Within ωB97M-V//ωB97X-D3(BJ), the gas-phase dissociation Mo(EtCp)(CO)2(NO)⁻ → Mo(EtCp)(CO)2⁻ + NO (remark: not checked against measurements) is found to have a 0 K dissociation energy of 2.46 eV. Sn diffusing interstitially in HfSiO<sub>4</sub> (I4<sub>1</sub>/amd, #141) (path: the lowest for long-range travel along one line, charge +4) was studied in HSE06 (remark: a rival form or path lies close; not checked against measurements), where its migration volume (positive if pressure raises the barrier) equals 1.2 Å³, its slope of migration energy vs. tensile biaxial strain in the (001) plane equals -187 meV/%, its lowest (signed) strain coefficient of the migration energy among orientations, under uniaxial tension along [100] equals -157 meV/% and its largest (most positive) strain coefficient of the migration energy among orientations, under uniaxial tension along [100] equals -21 meV/%. an isolated neutral Pt–Au atom pair (platinum projectile, gold target at rest, energies in the laboratory system, classical scattering by the repulsive branch of the lowest state identified) was studied in scalar-relativistic r2SCAN (remark: not checked against measurements), where its nuclear stopping power per unit atomic number density at 199 eV equals 573 eV Å², its nuclear stopping power per unit atomic number density at 597 eV equals 1150 eV Å², its nuclear stopping power per unit atomic number density at 1990 eV equals 2300 eV Å² and its nuclear stopping power per unit atomic number density at 5971 eV equals 4030 eV Å². Within r2SCAN+rVV10, Co2(CO)8 adsorbed on bare Cu(111) (coverage 1.14 per nm², intact) (remark: at best metastable, as a reacted form is lower in r2SCAN+rVV10) is found to have a net QTAIM charge of the adsorbate of -0.85 e and a Δφ upon adsorption of 0.23 eV. Within r2SCAN + a wind-force scattering model, the vacancy-mediated Al self-diffusion jump in Al<sub>2</sub>Lu (Fd-3m, #227) (jump distance 2.72 Å, fractional displacement (0.25, 0, 0.25)) (remark: this method missed its lab check; its sign is often wrong in transition metals) is found to have a K (= Z*<sub>w</sub>·ρ, j ∥ jump direction, negative along the electron flow) of -194 micro-ohm cm. the gas-phase reaction InEt3 → InEt2 + Et was studied in a collision-limit estimate on PBE0-D3(BJ) (remark: not checked against measurements), where its upper-bound log10 k(p→∞) at 200 °C, with k in s⁻¹ equals -5.0, its upper-bound log10 k(p→∞) at 300 °C, with k in s⁻¹ equals -0.6 and its upper-bound log10 k(p→∞) at 400 °C, with k in s⁻¹ equals 2.4. an isolated neutral Ca–Bi atom pair (lowest electronic state found, relative to the separated-atom limit) was studied in scalar-relativistic PBE0 (remark: not checked against measurements; lacks spin-orbit coupling, which matters here), where its interatomic potential at 1.1 Å equals 138.2 eV, its interatomic potential at 1.2 Å equals 95.39 eV, its interatomic potential at 1.3 Å equals 66.29 eV, its interatomic potential at 1.4 Å equals 45.78 eV, its interatomic potential at 1.5 Å equals 31.58 eV and its interatomic potential at 1.6 Å equals 21.83 eV. Within r2SCAN+rVV10, the reaction Si-Si + HCl → Si-Cl + H-Si of one molecule with one Si-Si bond in hydrogenated amorphous silicon carbide (SiC:H) with 42% H (modelled as Si40C44H60) (at one 2.28 Å bond picked for a low transition state, with the attacked Si bonded to 2 C and 2 Si, and the leaving Si to 3 C and 1 Si at angles of 103°, 112° and 117° to the bond, at the transition state) (remark: the glass is a bond-switching model; other bonds change too) is found to have a Bader charge on Si at the site of attack of 1.69 e, a Bader charge on the leaving Si atom of 2.38 e, a Bader charge on the Cl atom of the molecule of -0.58 e and a QTAIM charge of the transferred H atom of -0.44 e. Within r2SCAN+rVV10, antipolar orthorhombic (Pbca) ZrO2 with Ca on 3.12% of the cation sites and compensating vacancies on 1.56% of the O sites (clamped to the polar phase's (001) plane at +1% biaxial strain, in its own lowest orientation, one quasi-random Zr31CaO63 cell) (remark: not checked against measurements) is found to have an energy relative to the polar orthorhombic Pca2_1 film of -16.0 meV per formula unit. Within r²SCAN, a freestanding (111) thin film (t = 0.31 nm) of NiSi<sub>2</sub> (Fm-3m, #225) (3 atomic planes, both surfaces ending in Si 0.78 Å above the adjacent Ni plane as cut) (remark: not checked against measurements) is found to have an energy per atom relative to the bulk crystal at 0 K of 0.627 eV atom⁻¹ and an effective surface energy γ<sub>eff</sub> at 0 K (excess energy per nominal area) of 1.20 J/m². aqueous [Si(C6H5O3)(OH)3] (tetrahedral, singlet, ligand bound by 1 phenolic O; ligand, in any protonation state: maltolate) was studied in ωB97M-V/SMD//B3LYP-D4 with no outer waters, where its energy of the highest occupied molecular orbital equals -9.013 eV, its LUMO level (possibly a diffuse orbital) equals 0.557 eV, its continuum solvation free energy ΔG<sub>solv</sub> equals -66.6 kJ/mol and its total dipole moment equals 10.47 D. Within RPBE + transition-state theory with a kT/h prefactor, an O vacancy near the interface of La-doped HfO2/SiO2 on Si(001) (0.2 Å into the amorphous HfO2 from interface 2, the first interface of SiO2 with HfO2, total charge 0, reaction: the O vacancy + H2 → 2 H on its cations) (remark: one path at one site in one model; the bonds that change differ from those named; not checked against measurements) is found to have a log₁₀ of the forward reaction rate (s⁻¹) including zero-point energy at 125 °C of 10.4, a log₁₀ of the forward reaction rate (s⁻¹) including zero-point energy at 400 °C of 11.7, a log10 of the backward rate constant in s⁻¹, including ZPE correction, at 125 °C of 7.8 and a log10 of the backward rate constant in s⁻¹, including ZPE correction, at 400 °C of 10.1.